DFT results

crystal, symmetry, system, theory, remark, formation energy [eV per atom]
Mg7S5SeTe, R3m, -, PET-OMat-S (machine-learned potential), -, -1.29
Mn2GeI6, C2/m, -, r²SCAN, doubtful: it includes the strain energy of another functional's geometry, -0.82
Li6Ta7, R-3m, -, PET-OMAD-S (machine-learned potential), -, 0.42
InBNP, C2/m, -, rev-vdW-DF2, -, -0.13
PtNiCo2Hf4, Pmm2, -, r²SCAN, -, -0.58
WAu7, I4/mmm, -, HSE06, doubtful: it includes the strain energy of another functional's geometry, 0.34
InGa5B2Sb8, R3m, -, PET-OMat-S (machine-learned potential), -, 0.13
CsBH2F2, P-4m2, "Pmm2-type order, 0% pairs of dissimilar atoms", HSE06, -, -1.80